First-principles data

| Crystal | Case | Theory | Remark | O 1s BE shift vs. mean O BE of the defect-free film [eV] |
|---|---|---|---|---|
| a-InGaZnO4 at a low density of 4.75 g/cm³ | O atom (neighbours Ga at 1.88 Å (which has 4 O), In at 2.04 Å (4 O), In at 2.19 Å (4 O); 3.09 Å from the defect) at an O vacancy (charge +2; the missing O was bonded to 1 In, 1 Ga and 1 Zn; nearest metals In at 2.4 Å, Zn at 2.5 Å, Ga at 3.0 Å, Ga at 3.4 Å and Zn at 3.8 Å) | LAK ΔSCF on r2SCAN geometries | not checked against measurements; a learned potential made the glass; includes a lasting rearrangement of the glass; without the cell's charged background, about 0.2 eV higher per unit of positive charge | 0.52 |